{"compound": "Mn₃FeBC₃", "space_group": "Pm", "method": "r2SCAN", "remark": "doubtful: the cell and its end members may not have kept one structure", "Mn₃FeB₄–Mn₃FeC₄ mixing energy (Pm endmembers as reference) [meV/atom]": -38.02}